[transition-state theory on PBEsol] Al/Pt(111) (single adatom, 3% biaxial compression) (remark: not checked against measurements; probably depends on the cell's size; the prefactor is assumed, and may be tenfold off): single-path hopping rate in the most favorable direction at 25 °C = 2.7e+09 s⁻¹, single-path hopping rate in the most favorable direction at 100 °C = 1.6e+10 s⁻¹, single-path hopping rate in the most favorable direction at 250 °C = 1.3e+11 s⁻¹, single-path hopping rate in the most favorable direction at 400 °C = 4.5e+11 s⁻¹
[transition-state theory on PBEsol with r2SCAN+rVV10's prefactor] single F adatom on the Au(100) surface (remark: the same calculation in r2SCAN+rVV10 missed its lab check on barriers; only a scale, as the barrier is under 3 kT): single-path hopping rate in the most favorable direction at 400 °C = 2.9e+11 s⁻¹